Formula & Space group & Functional & Remark & Net moment [μB/atom] \\
\hline
hilgardite-1A (Ca2B5O9Cl·H2O) & P1 & DFT (r2SCAN) & - & 0.00 \\
ScLiSe2 & P4/mmm & DFT (r2SCAN) & - & 0.00 \\
HgIF & I2_12_12_1 & HSE06+D3 & - & 0.00 \\
VScC2 & P-6m2 & DFT (LDA) & - & 0.00 \\
RbScO2 & I-42d & hybrid DFT (HSE06) & - & 0.00 \\
Rh9Ti7 & Cmm2 & DFT (r2SCAN) & - & 0.00 \\
BS & I4/m & r2SCAN+rVV10 & - & 0.00 \\
AlReW & P4/mmm & DFT (r2SCAN) & - & 0.00 \\
Ga3Zn3Zr2 & Fmmm & DFT (r2SCAN) & - & 0.00 \\
Tl2BaI4 & I4/mmm & r2SCAN+rVV10 & - & 0.00 \\
InSbO4 & P2/c & hybrid DFT (HSE06) & - & 0.00 \\
Bi2PbMg4Rb & P4/mmm & r2SCAN+rVV10 & - & 0.00 \\
Ta4BC3 & Cmcm & r2SCAN+rVV10 & - & 0.00 \\
Bi4Pd3K & R-3m & DFT (r2SCAN) & - & 0.00 \\
Th2C & Fd-3m & DFT (r2SCAN) & - & 0.19 \\
TiNaRbO3 & Cmcm & r2SCAN+rVV10 & - & 0.00 \\
LiGeS & R-3m & hybrid DFT (HSE06) & - & 0.00 \\
WTiBa2S6 & P-3m1 & r2SCAN+rVV10 & the magnetic order is undecided & 0.05 \\
Cu3Ac3Sb4 & I-43d & DFT (r2SCAN) & - & 0.00 \\
Al3ScC3 & P6_3/mmc & r2SCAN+rVV10 & - & 0.00 \\
PtCuTe3 & R3m & optB86b-vdW & - & 0.00 \\
Li3PdTl2 & P4/mmm & DFT (r2SCAN) & - & 0.00 \\
AgWO3(OH)·H2O & P2_1 & DFT (r2SCAN) & - & 0.00 \\
tr6-CaGe2 & - & rev-vdW-DF2 & - & 0.00 \\
KPd2Si2 & I4/mmm & DFT (PBEsol) & - & 0.00 \\
AgSrH & Cmcm & DFT (r2SCAN) & - & 0.00 \\
Gd2Mo2C3 & C2/m & DFT (r2SCAN) & - & 0.00 \\
In4MgLi & P4/mmm & DFT (PBE) & - & 0.00 \\
IrCa3C4 & Immm & DFT (r2SCAN) & - & 0.00 \\
Bi4Ba3RbO12 & R-3c & DFT (r2SCAN) & - & 0.00 \\
YP12I3 & P21/m & r2SCAN+rVV10 & - & 0.00 \\
Be2ZnF6 & C2 & DFT (r2SCAN) & - & 0.00 \\